{"compound": "ScAl", "space_group": "Pm-3m", "system": "Co impurity, chemical potentials bounded by the elemental phases or spontaneous vacancy formation, competing compounds not considered", "method": "optB86b-vdW on r2SCAN geometries", "remark": "the same calculation in r2SCAN missed its lab check; may not be converged with the cell's size; this route is in doubt", "Sc-rich equilibrium activation enthalpy of diffusion via V_Sc, with its most stable site as the zero of energy [eV]": 3.91, "equilibrium activation energy for diffusion by the Sc vacancy mechanism, relative to its most stable site (Al-rich limit) [eV]": 1.45}